Q: What does r²SCAN with HSE06 band edges give for MoIr3 on Si(111) (remark: this method failed its lab check)?
A: The electron barrier is 0.71 eV and the hole barrier is 0.41 eV.

Q: What does r²SCAN+rVV10 give for Fddd TiSi2(111) on P63/mmc Pt2Si3(10-10)?
A: The work of separation is 2.23 J/m², the shortest distance across is 2.37 Å and the contact potential is -0.39 eV.

Task: estimate the r²SCAN+rVV10 with HSE06 band edges result for C2/c BiO2(100) on R-3m SrCN2(01-12).
Answer: valence offset (film less substrate) -1.71 eV and conduction offset (film less substrate) -3.81 eV

Task: estimate the r²SCAN+rVV10 with HSE06 band edges result for LiYF4(112) covered by Ir(001).
Answer: electron barrier 4.86 eV

Q: What does dielectric-dependent PBE0 give for amorphous BeSiO3 on 4H-SiC (remark: a learned potential made the glass)?
A: The theoretical insulator gap is 8.983 eV.

Q: What does DFT (r2SCAN) give for H as an interstitial at the interface of Si0.75Ge0.25 on Si(001) (1.69×10¹⁴ per cm²) (remark: the alloy is an ordered stand-in)?
A: The energy relative to the main interface site (as an interstitial, in the interior of Si) is 0.02 eV, the energy relative to the main interface site (as an interstitial, in the interface) is 0.00 eV and the energy relative to the main interface site (as an interstitial, in the interior of Si0.75Ge0.25) is 0.03 eV.

Q: What does r²SCAN+rVV10 with HSE06 band edges give for the cubic La2Hf2O7(110)/rhombohedral RbNdSe2(0001) heterojunction (remark: 4f levels left out)?
A: The valence offset (film less substrate) is -2.66 eV and the conduction offset (film less substrate) is 0.73 eV.

Q: What does dielectric-dependent PBE0 give for a film of a-Si0.7In0.3O1.85 on 4H-SiC (remark: a learned potential made the glass)?
A: The theoretical insulator gap is 6.377 eV.

Q: What does r²SCAN with HSE06 band edges give for a-HfO2 covered by crystalline Ti3HfN4, interfacial oxygen 4.5 nm⁻² (remark: a learned potential made the glass; doubtful)?
A: The hole barrier is 3.34 eV.

Task: estimate the DFT (r2SCAN) result for a-Al2O3 covered by crystalline Ni3Ir, interfacial oxygen 4.5 nm⁻² (remark: a learned potential made the glass; this method failed its lab check).
Answer: effective work function 5.783 eV

Q: What does DFT (r2SCAN) give for FeB4 on 6H-SiC(000-1)?
A: The interface energy is 2.10 J/m².

Q: What does r²SCAN+rVV10 give for the chalcopyrite CuAlTe2(110)/cubic GaSb(110) heterojunction (remark: this method missed its lab check)?
A: The conduction offset (film less substrate) is 0.90 eV.

Q: What does r²SCAN with HSE06 band edges give for NbIr on 4H-SiC(0001) (remark: this method failed its lab check)?
A: The electron barrier is 1.22 eV and the hole barrier is 1.91 eV.

Task: estimate the r²SCAN with HSE06 band edges result for TaSi2 on AlGaSb2(001) (remark: this method failed a lab check: a barrier's change between two contacts on one III–V crystal; this method failed a lab check: a barrier's change between two nitrides or other such compounds on Si or Ge).
Answer: electron barrier 0.51 eV and hole barrier 0.34 eV

Task: estimate the r²SCAN+rVV10 result for P63/mmc WSe2(0001) on C2/c CaGa4O7(20-1).
Answer: work of separation 0.05 J/m², shortest distance across 2.65 Å and interface dipole -1.29 eV

Task: estimate the r²SCAN+rVV10 with HSE06 band edges result for orthorhombic PtO2(010) with an orthorhombic PtSi(101) overlayer (remark: this method failed a lab check: a barrier's change between two metals on one substrate).
Answer: electron barrier 0.95 eV and hole barrier 1.16 eV

Task: estimate the r²SCAN+rVV10 result for Tl(0001) on SrVO3(110) (cubic perovskite structure).
Answer: work of separation 0.57 J/m², work of adhesion (at most twice the metal's surface energy) 0.57 J/m², contact angle 77 degrees and spacing 2.17 Å

Task: estimate the r²SCAN+rVV10 result for MoSi2-type TaNi2(001) on top of rhombohedral Bi4Te3(01-15) (remark: this method failed a lab check: work of separation).
Answer: work of separation 2.57 J/m²

Task: estimate the r²SCAN+rVV10 result for fcc Cu(100) on top of cubic LaRu2(100).
Answer: work of separation 2.79 J/m², shortest distance across 2.42 Å and contact potential 0.77 eV

Q: What does r²SCAN+rVV10 give for Al3Sc(111) on LiCl(001) (rock salt structure)?
A: The spacing is 2.87 Å.

Task: estimate the r²SCAN+rVV10 with HSE06 band edges result for the tetragonal CdZnTe2(100) [zincblende (110)]/orthorhombic Bi2S3(100) heterojunction.
Answer: valence offset (film less substrate) 0.91 eV

Q: What does r²SCAN+rVV10 with HSE06 band edges give for Fd-3m LaRh2(100) on Pnma Sb2S3(100) (remark: this method failed a lab check: a barrier's change between two metals on one substrate)?
A: The electron barrier is 0.46 eV and the hole barrier is 1.32 eV.

Task: estimate the DFT (r2SCAN) result for TiC on GaN(0001).
Answer: interface energy -1.43 J/m²

Task: estimate the r²SCAN+rVV10 result for body-centered tetragonal In(101) on top of hexagonal MoS2(0001).
Answer: shortest distance across 3.01 Å and interface dipole -0.75 eV

Task: estimate the r²SCAN+rVV10 result for triclinic HfZrO4(001) [baddeleyite (001)] on top of cubic ZnS(100).
Answer: work of separation 1.51 J/m², shortest distance across 1.99 Å and interface dipole -0.27 eV

Q: What does DFT (r2SCAN) give for a-HfO2 covered by crystalline Ti3TaC4, interfacial oxygen 4.5 nm⁻² (remark: a learned potential made the glass; this method failed its lab check)?
A: The effective work function is 3.612 eV.

Q: What does HSE06 + SOC give for the Al0.75Ga0.25As0.8125P0.1875–Ga0.5625In0.4375P heterointerface, pseudomorphic on GaAs(001)?
A: The electron barrier from the first layer into the second is 0.034 eV, the hole barrier from the first layer into the second is -0.020 eV, the theoretical first layer's gap is 1.941 eV and the theoretical second layer's gap is 1.955 eV.

Task: estimate the DFT (r2SCAN) result for ZrZn2 on GaN(10-10).
Answer: interface energy 0.11 J/m²

Q: What does r²SCAN+rVV10 give for δ-Ni2Si(001) on top of cubic LuNiSb(110) (remark: this method failed a lab check: work of separation)?
A: The work of separation is 2.90 J/m².

Task: estimate the r²SCAN+rVV10 result for TaN(10-10) [P-6m2] on top of rhombohedral Bi2Se3(0001).
Answer: shortest distance across 3.08 Å and interface dipole 0.02 eV

Q: What does r²SCAN+rVV10 give for cubic CdS(110) on top of tetragonal MgF2(110)?
A: The work of separation is 0.32 J/m², the shortest distance across is 2.40 Å and the interface dipole is 0.28 eV.

Q: What does r²SCAN+rVV10 with HSE06 band edges give for the RuO2(110)/ML Sb2Te3 contact (remark: the sheet didn't stay whole; this method failed a lab check: a barrier's change between two contacts, against spectra)?
A: The electron barrier is 0.282 eV and the hole barrier is 0.452 eV.